Calculated properties

compound, space group, functional, computed E_gap [eV]
SiTeSe, C2/m, HSE06, 1.50